Simulation summary

r2SCAN meta-GGA predicts that an In atom (neighbours O at 2.04, 2.12, 2.22, 2.28 and 2.48 Å; nearest metal Ga at 2.99 Å; 2.04 Å from the defect) with the most spin in its sphere at an O vacancy (charge +1; the missing O was bonded to 2 In and 2 Zn; nearest metals Zn at 1.8 Å, In at 2.0 Å, Zn at 2.1 Å, In at 2.4 Å and Ga at 3.4 Å) in a-InGaZnO₄ model prepared by cooling at 270 K/ps (remark: a learned potential made the glass; it may ionize in a larger cell; this form is never the stable one in HSE06) has an integrated s spin density within the atom's PAW sphere of 0.074 electrons, a p-electron spin moment of the atom within its PAW sphere of 0.044 electrons and a d-projected spin population within the atomic PAW sphere of 0.005 electrons.